Simulation summary

Mg5PdIn (P4/mmm, #123) by DFT-r2SCAN -> phonon-limited in-plane resistivity ρab at 300 K 6.571 μΩ-cm, c-axis resistivity due to electron-phonon scattering at 300 K 8.717 μΩ-cm, dimensionless electron–phonon coupling λel-ph 0.255, average distance an electron travels between collisions at 300 K 19.63 nm
WVC2 (P31m, #157) by DFT-r2SCAN -> phonon-limited in-plane resistivity ρab at 300 K 37.71 μΩ-cm, c-axis resistivity due to electron-phonon scattering at 300 K 78.28 μΩ-cm, dimensionless electron–phonon coupling λel-ph 0.589, average distance an electron travels between collisions at 300 K 3.725 nm
ZrMoN2 (P312, #149) by DFT-PBEsol -> phonon-limited in-plane resistivity ρab at 300 K 62.45 μΩ-cm, c-axis resistivity due to electron-phonon scattering at 300 K 69.84 μΩ-cm, dimensionless electron–phonon coupling λel-ph 0.623, average distance an electron travels between collisions at 300 K 4.012 nm
Rh3Sn (P63/mmc, #194) by DFT-r2SCAN -> phonon-limited in-plane resistivity ρab at 300 K 43.30 μΩ-cm, c-axis resistivity due to electron-phonon scattering at 300 K 20.99 μΩ-cm, dimensionless electron–phonon coupling λel-ph 0.561, average distance an electron travels between collisions at 300 K 4.339 nm
TiMo6 (R-3m, #166) by DFT-r2SCAN -> phonon-limited in-plane resistivity ρab at 300 K 6.337 μΩ-cm, c-axis resistivity due to electron-phonon scattering at 300 K 8.148 μΩ-cm, dimensionless electron–phonon coupling λel-ph 0.246, average distance an electron travels between collisions at 300 K 15.33 nm
titanium phosphide (R3m, #160) by DFT-r2SCAN (remark: doubtful) -> phonon-limited in-plane resistivity ρab at 300 K 30.90 μΩ-cm, c-axis resistivity due to electron-phonon scattering at 300 K 60.02 μΩ-cm, dimensionless electron–phonon coupling λel-ph 0.131, average distance an electron travels between collisions at 300 K 9.705 nm
ZrHf3Al2C2 (P3m1, #156) by DFT-r2SCAN -> phonon-limited in-plane resistivity ρab at 300 K 12.96 μΩ-cm, c-axis resistivity due to electron-phonon scattering at 300 K 55.24 μΩ-cm, dimensionless electron–phonon coupling λel-ph 0.251, average distance an electron travels between collisions at 300 K 10.50 nm
PdNiAgIn2 (P3m1, #156), at 12 GPa by DFT-r2SCAN -> phonon-limited in-plane resistivity ρab at 300 K 7.597 μΩ-cm, c-axis resistivity due to electron-phonon scattering at 300 K 12.55 μΩ-cm, dimensionless electron–phonon coupling λel-ph 0.363, average distance an electron travels between collisions at 300 K 11.04 nm